{"formula": "reaction HfH(cyclo[CCHCHCHCH])Cp(NH)Cl* → HfH(cyclo[CCHCHCHCH])(NH)Cl* + (Cp)* on Hf/N-terminated HfN(100)", "xc": "rev-vdW-DF2", "remark": "this method puts whole depositions too far uphill", "energy of reaction with all species adsorbed separately [eV]": 0.01}
{"formula": "the reaction CH2CHCH2* → CH2CHCH* + H* on Al-terminated NiAl(100)", "xc": "optB88-vdW//rev-vdW-DF2", "remark": "not checked against measurements", "energy of reaction with all species adsorbed separately [eV]": -0.06}
{"formula": "the reaction AlCl2* → AlCl* + Cl* on Al/Cu-terminated θ-CuAl2(101)", "xc": "optB88-vdW//rev-vdW-DF2", "remark": "this method puts whole depositions too far uphill", "energy of reaction with all species adsorbed separately [eV]": 0.01}
{"formula": "hydroxylated m-HfO2(001) with 7.6 bridging OH per nm²", "case": "reaction O-H* + O-Si(SiCl3)Cl2* → (O)2Si(SiCl3)Cl* + HCl (later ligand exchange; following O-H* + Si2Cl6 → O-Si(SiCl3)Cl2* + HCl; the grafted Si is bonded to two O and one OH of the surface; SiCl3 = trichlorosilyl), 1.06 nm² surface cell", "xc": "r2SCAN+rVV10", "remark": "not checked against measurements", "energy of the separated products relative to the initial state [eV]": 1.80, "ΔE (reaction, separated products, best site found) [eV]": 0.77}